{"compound": "CHCCHO adsorbed on Co(0001)", "method": "rev-vdW-DF2", "remark": "this method missed its lab check on binding energies", "ΔG of adsorption at 200 °C and a pressure of 10 Pa, harmonic adsorbate model [eV]": -1.97, "ΔG of adsorption at 300 °C and a pressure of 10 Pa, harmonic adsorbate model [eV]": -1.67, "ΔG of adsorption at 400 °C and a pressure of 10 Pa, harmonic adsorbate model [eV]": -1.38}
{"compound": "Si₂₈B₆P₄O₇₅ model of BPSG with three B and two P for every 14 Si", "system": "one H2 molecule, deepest energy well in a single cell, centered 3.09 Å from the closest atom of the undisturbed matrix, with a closest contact of 2.74 Å between H and O", "method": "rev-vdW-DF2 on r²SCAN+rVV10 geometries", "remark": "not checked against measurements; the glass is a bond-switching model", "dissolution energy (referenced to the free gas, negative if favorable) [eV]": -0.14}
{"compound": "clean NiAl(110) surface", "system": "intact adsorbed H2O2, adsorbate coverage of 1.08 per nm²", "method": "r²SCAN on r²SCAN+rVV10 geometries", "remark": "at best metastable, as a reacted form is lower", "work function after adsorption [eV]": 4.79}
{"compound": "gaseous GaF2", "system": "name: gallium difluoride", "method": "B2GP-PLYP-D3(BJ)//ωB97X-D3(BJ)", "remark": "not checked against measurements", "first vertical ionization energy [eV]": 10.46, "adiabatic ionisation energy [eV]": 9.23, "EA_vert [eV]": 2.40, "adiabatic electron affinity (EA_a) [eV]": 2.84, "anion vertical detachment energy [eV]": 3.27}
{"compound": "gaseous InCp", "system": "name: (cyclopentadienyl)indium", "method": "ωB97M-V without VV10//ωB97X-D3(BJ)", "remark": "not checked against measurements", "mean electronic polarisability at zero frequency [Å3]": 14.5}
{"compound": "O at an interstitial site in amorphous In-Ga oxide (In:Ga = 1:2 at. ratio)", "system": "at a site where it rests at charge 0 as a peroxide ion, with O bonded to Ga at 1.95 Å, In at 2.31 Å, In at 2.54 Å, and O bonded to In at 2.19 Å, In at 2.22 Å, In at 2.49 Å, Fermi level at the conduction band minimum, against ½O2", "method": "HSE06 (relaxed in HSE06)", "remark": "a learned potential made the glass; not checked against measurements, and a related check on crystals missed; one site in one model", "energy of formation for charge state 0 [eV]": 1.08, "energy of formation for charge state -1 [eV]": -0.43, "energy of formation for charge state -2 [eV]": -1.81}
{"compound": "an extra Ga atom in amorphous SiO2", "system": "charge 0, mean over cells' lowest sites", "method": "HSE06 on r²SCAN geometries", "remark": "not checked against measurements; a learned potential made the glass", "solution energy relative to a free gallium atom [eV]": -0.04}
{"compound": "monoclinic HfO₂", "system": "Rhᵢ defect, charge +1, atom: Hf with 7 O at 2.08 to 2.24 Å and 1 Rh at 2.51 Å, 2.5 Å from the defect", "method": "PBEsol ΔSCF on r²SCAN geometries", "remark": "such values missed their lab check, which had only other elements; the frozen core may make Hf's shifts 10 to 20% too large", "ΔBE(Hf 4f) vs. defect-free bulk [eV]": -0.02}